Calculated properties

compound & functional & remark & harmonic free energy of adsorption at 10 Pa (200 °C) [eV] & harmonic free energy of adsorption at 10 Pa (300 °C) [eV] & harmonic free energy of adsorption at 10 Pa (400 °C) [eV] \\
\hline
cyclo[CH2CH2CH2CH2CHCH]/tetragonal MoSi2(112) (Si-terminated) & optB88-vdW//rev-vdW-DF2 & the same calculation in rev-vdW-DF2 missed its lab check on binding energies & 0.09 & 0.37 & 0.65 \\
BH2N(CH3)2 adsorbate on Mo(111) & r2SCAN+rVV10//rev-vdW-DF2 & the same calculation in rev-vdW-DF2 missed its lab check on binding energies & -0.95 & -0.67 & -0.40 \\
Al(CH3)3 adsorbate on Ru(10-11) & RPBE//rev-vdW-DF2 & the same calculation in rev-vdW-DF2 missed its lab check on binding energies; some starts fell apart, so it may be short-lived & 0.31 & 0.59 & 0.87 \\
surface-bound O2 on silicon-terminated C54-TiSi2(111) & rev-vdW-DF2 & this method missed its lab check on binding energies; some starts fell apart, so it may be short-lived & -1.29 & -1.05 & -0.81 \\
H2 adsorbate on Ir(111) & r2SCAN+rVV10//rev-vdW-DF2 & the same calculation in rev-vdW-DF2 missed its lab check on binding energies & 0.59 & 0.71 & 0.83 \\
Co(CO)4 adsorbed on Si-terminated CoSi2(111) & rev-vdW-DF2 & this method missed its lab check on binding energies & -0.36 & -0.06 & 0.25 \\